With DD-PBE0, we obtain for interstitial Cl in amorphous InGaZnO4 (cooled at 3 K/ps) (at a site where it rests at charge -1 as a chloride ion, with Cl bonded to Zn at 2.33 Å, Ga at 2.35 Å, Fermi level at the conduction band minimum, against ½Cl2) (remark: a learned potential made the glass; not checked against measurements; one site in one model) an energy required to form the defect in charge state -1 of -0.76 eV.
Calculations on one Cl atom captured by the Al monovacancy in ruthenium aluminide [Pm-3m] (8 Ru and 6 Al around Cl, counting Al vacancy formation relative to pure Al, Cl supplied by HCl with loss of H2) with PBEsol on rescaled r2SCAN geometries (remark: not checked against measurements) yield a solution energy without ZPE correction of 4.76 eV and a solution energy including r2SCAN zero-point energy of 4.74 eV.
With ωB97M-V//r2SCAN+rVV10, we obtain for SnCl4 adsorbed on amorphous Si2N2O with 1.7 NH2, 3.4 OH and 3.4 NH per nm² (1.18 nm² cell) (remark: not checked against measurements; one patch of a glass that a learned potential made; the slab has a lower form) a molecular adsorption energy (negative if bound) of -1.32 eV.
With GGA-PBEsol, we obtain for the tetragonal P42/nmc phase of ZrO2 with 4.69% of the O sublattice left vacant without charge compensation (Zr32O61 cell at its equilibrium lattice parameters) (remark: the same calculation in r2SCAN+rVV10 missed its lab check) a ΔE relative to the polar Pca2_1 phase of 15.7 meV per formula unit.
With r2SCAN ΔSCF on r2SCAN+rVV10 geometries, we obtain for an O atom (bonded to C and Si, and to Ti of the surface) of intact adsorbed SiMe3(OMe) on pristine TiN (100) facet (coverage = 0.86/nm2) (remark: its lab check passed, but had no case like this; the hole is probably overscreened in this small cell) an O 1s core-level binding energy (CLBE, Fermi-level reference, aligned to one measured peak) of 534.13 eV.
Calculations on a free-standing (110) film of 8 cation layers cut from cubic (Fm-3m) HfO2 (bare) with r2SCAN+rVV10 (remark: not checked against measurements; the film left that phase as it relaxed, and what it became depends on the search; the k-mesh can miss a band edge) yield an energy from the valence band maximum to the vacuum level (average of both surfaces) of 5.55 eV, a mean of the top- and bottom-surface EAs of 1.59 eV and a calculated band gap Eg (counting any surface states) of 3.97 eV.
With ωB97M-V without VV10//ωB97X-D3(BJ), we obtain for gaseous W(CO)5(OH2) (name: aquapentacarbonyltungsten) a molecular dipole moment of 6.09 D.
Calculations on the reaction C6H13S* + H* → HexSH at a full inhibitor layer of hexanethiol (bound by HexSH + OH* → C6H13S* + H2O; 4.5 per nm²) on amorphous Al2O3 surface bearing 7.2 OH groups per nm² (supercell area of 1.11 nm²) with transition-state theory on optB88-vdW//r2SCAN+rVV10 (remark: r2SCAN+rVV10 missed its lab check on layers' densities and losses; one patch of a glass that a learned potential made; the slab has a lower form) yield a log₁₀ of the net reaction rate per surface site (s⁻¹) at 150 °C, side reactions ignored of -4.6, a log₁₀ of the net reaction rate per surface site (s⁻¹) at 250 °C, side reactions ignored of 0.1, a log₁₀ of the net reaction rate per surface site (s⁻¹) at 350 °C, side reactions ignored of 3.3 and a log₁₀ of the net reaction rate per surface site (s⁻¹) at 450 °C, side reactions ignored of 5.5.